Task: estimate the DD-PBE0 on HSE06 geometries result for La on the Hf site complexed with W on the Hf site (La_Hf–W_Hf) in monoclinic hafnium oxide in P2₁/c (charge 0, spin 1/2, about C1 symmetry, nucleus: O with 3 Hf at 2.09 to 2.39 Å, 1 W at 2.17 Å and 1 O at 2.32 Å, 2.17 Å from the atom with the most spin).
Answer: isotropic hyperfine parameter a for ¹⁷O -0.24 MHz, A_dip(¹⁷O) (A∥ = A_iso + 2A_dip) -3.22 MHz and net spin within the atom's Voronoi cell 0.025 electrons